At the DFT-r2SCAN level, Ca2TiO4 (P4122) shows a magnetic moment per atom of 0.00 Bohr magnetons per atom.

According to DFT-r2SCAN, Zr2NiGa8 (P4/mmm) has a magnetic moment per atom of 0.00 Bohr magnetons per atom.

In the lab, NdMn2Si2 (I4/mmm) shows a saturation moment per atom of 1.03 μB (ThCr2Si2 type, powder, 4.2 K, at 20 kOe, Faraday method). At the DFT-r2SCAN level, NdMn2Si2 (I4/mmm) (remark: 4f moments left out) shows a magnetic moment per atom of 0.00 Bohr magnetons per atom.

According to DFT-r2SCAN, Sc7Ru2Te2 (Imm2) (remark: the magnetic order is undecided) has a magnetic moment per atom of 0.13 Bohr magnetons per atom.